Simulation summary

compound & symmetry & case & method & remark & result \\
\hline
Zr4AuSnC2 & P-6m2 & neutral zirconium vacancy (site 2 of 2), 32-atom cell & SOGGA & - & density of states within about 0.4 eV of the Fermi level 0.493 states/eV per atom \\
TiTaNiAl5 & P4/mmm & - & HSE06 hybrid DFT & - & density of states within about 0.4 eV of the Fermi level 0.421 states/eV per atom; spin polarisation near the Fermi level -19.39 %; largest spin moment on one atom 1.107 μB \\
TaPt2SSe5 & P3m1 & neutral selenium vacancy (site 5 of 5), 36-atom cell & r²SCAN+SOC & - & density of states within about 0.4 eV of the Fermi level 0.311 states/eV per atom \\
Ca2PdAl3 & P63/mmc & Na substituting for Ca, 1 in 12 & DFT-LDA & - & density of states within about 0.4 eV of the Fermi level 0.436 states/eV per atom \\
HfNb3In2 & P1 & - & HSEsol & - & density of states within about 0.4 eV of the Fermi level 0.533 states/eV per atom \\
BaMg2InGa & I4mm & neutral magnesium vacancy, 25-atom cell & DFT (PBEsol) & - & density of states within about 0.4 eV of the Fermi level 0.600 states/eV per atom \\
tantalum(IV) sulfide & P42/mnm & - & MS1 & - & density of states within about 0.4 eV of the Fermi level 0.470 states/eV per atom \\
BaPt2Al2 & Cmme & - & r²SCAN+SOC & - & density of states within about 0.4 eV of the Fermi level 0.528 states/eV per atom \\
Ag15InSn4 & P4/mmm & neutral indium-on-silver antisite (site 3 of 6), 40-atom cell & DFT (PBEsol) & - & density of states within about 0.4 eV of the Fermi level 0.312 states/eV per atom \\
PdZn3 & I4/mmm & neutral Pd vacancy, 36-atom cell & DFT (PBEsol) & - & density of states within about 0.4 eV of the Fermi level 0.245 states/eV per atom \\
rutile vanadium dioxide & P42/mnm & bromine-on-oxygen substitution, 1 in 16 & r²SCAN+rVV10 & doubtful: the cells may differ in a second way, such as a distortion that only some of them made, so their differences needn't come from the stated change & density of states within about 0.4 eV of the Fermi level 0.229 states/eV per atom \\
ScCu2Zn10 & P-1 & neutral zinc vacancy (14-fold site), 26-atom cell & HSE06 hybrid DFT & - & density of states within about 0.4 eV of the Fermi level 0.299 states/eV per atom \\